Sc3CoNiPt (I4/mmm, no. 139) by rev-vdW-DF2 (remark: doubtful: it includes the strain energy of another functional's geometry) => energy relative to the composition-weighted average of Sc3CoNi2 and Sc3CoPt2 in their P4/mmm forms -10.48 meV/atom